DFT results

At the HSE06+SOC level, the junction between ZnCdSe (Zn content 43.75%) and Cd₀.₃₇₅Mg₀.₆₂₅S₀.₃₁₂₅Se₀.₆₈₇₅ on a (001) InP substrate shows an electron barrier from the first layer into the second of 0.478 eV, a hole barrier from the first layer into the second of 0.593 eV, a computed first layer's gap of 1.68 eV and a computed second layer's gap of 2.75 eV.
At the HSE06+SOC level, Zn0.625Cd0.375S0.5625Se0.4375/GaAs0.6875P0.3125 on GaAs(110) (remark: this method failed a lab check: barrier for electrons) shows an electron barrier from the first layer into the second of 0.308 eV.
According to HSE06+SOC, the junction between GaAsSb (Sb content 25%) and Al₀.₀₆₂₅Ga₀.₉₃₇₅As₀.₉₃₇₅Sb₀.₀₆₂₅ on a (001) GaAs substrate has an electron barrier from the first layer into the second of -0.0166 eV, a hole barrier from the first layer into the second of 0.301 eV, a computed first layer's gap of 0.941 eV and a computed second layer's gap of 1.23 eV.
According to HSE06+SOC, the junction between AlP and AlAsP (P content 62.5%) on a (001) AlP substrate has an electron barrier from the first layer into the second of 0.0307 eV, a hole barrier from the first layer into the second of -0.328 eV, a computed first layer's gap of 2.25 eV and a computed second layer's gap of 1.95 eV.
At the a dielectric-dependent hybrid+SOC level, the junction between BaTiO₃ and CaSnO₃ on a (001) BaTiO₃ substrate (remark: this method failed a lab check: barrier for electrons) shows an electron barrier from the first layer into the second of 0.591 eV.
At the HSE06+SOC level, the junction between GaAs and Al₀.₆₈₇₅Ga₀.₃₁₂₅As₀.₇₅P₀.₂₅ on a (001) GaAs substrate shows an electron barrier from the first layer into the second of 0.134 eV, a hole barrier from the first layer into the second of 0.475 eV, a computed first layer's gap of 1.30 eV and a computed second layer's gap of 1.91 eV.
At the HSE06+SOC level, the junction between Si₀.₅₆₂₅Ge₀.₃₁₂₅Sn₀.₁₂₅ and Ge on a (001) Si₀.₅Ge₀.₅ substrate shows an electron barrier from the first layer into the second of 0.280 eV, a hole barrier from the first layer into the second of -0.296 eV, a computed first layer's gap of 0.697 eV and a computed second layer's gap of 0.681 eV.
According to HSE06+SOC, the junction between AlGaAs (Al content 87.5%) and Ge on a (110) Ge substrate (remark: this method failed a lab check: barrier for electrons) has an electron barrier from the first layer into the second of -0.0755 eV.
According to a dielectric-dependent hybrid+SOC, the junction between PbHfO₃ and Sr₀.₅Pb₀.₅HfO₃ on a (001) CaZrO₃ substrate (remark: this method failed a lab check: barrier for electrons) has an electron barrier from the first layer into the second of 0.763 eV.
At the HSE06+SOC level, GaSb/In0.25Ga0.75As0.625Sb0.375 on GaSb(001) shows an electron barrier from the first layer into the second of -0.578 eV, a hole barrier from the first layer into the second of 0.130 eV, a computed first layer's gap of 0.589 eV and a computed second layer's gap of 0.141 eV.
At the HSE06+SOC level, the junction between Zn₀.₆₂₅Cd₀.₃₇₅S₀.₄₃₇₅Te₀.₅₆₂₅ and Hg₀.₁₈₇₅Cd₀.₇₅Mg₀.₀₆₂₅S₀.₇₅Se₀.₂₅ on a (001) InP substrate shows an electron barrier from the first layer into the second of -0.794 eV, a hole barrier from the first layer into the second of 0.734 eV, a computed first layer's gap of 1.66 eV and a computed second layer's gap of 1.60 eV.
At the HSE06+SOC level, the junction between Al₀.₁₂₅Ga₀.₈₇₅As₀.₈₁₂₅P₀.₁₈₇₅ and InGaAs (In content 18.75%) on a (001) GaAs substrate shows an electron barrier from the first layer into the second of -0.355 eV, a hole barrier from the first layer into the second of -0.207 eV, a computed first layer's gap of 1.60 eV and a computed second layer's gap of 1.03 eV.